[r2SCAN+D3(BJ)] HfSSe in No. 156, +3% (0001) biaxial strain (remark: doubtful): average electron effective mass = 0.64 m₀
[HSEsol] platinum selenide (PtSe2), two-dimensional structure, keeping the ZrSe2 lattice: theoretical bandgap energy = 1.98 eV
[PET-OMat-S (machine-learned potential)] KLuSTe in No. 160: cell volume per atom = 29.7 Å³ per atom
[DFT (PBE)] Cs2TiF6 in P-3m1, on the lattice of Tl2TiF6: arithmetic mean of the Voigt and Reuss shear moduli = 15.27 GPa, VRH Young's modulus = 40.47 GPa, elastic stiffness constant C11 = 65.95 GPa, elastic stiffness constant C12 = 33.25 GPa, elastic stiffness constant C13 = 28.50 GPa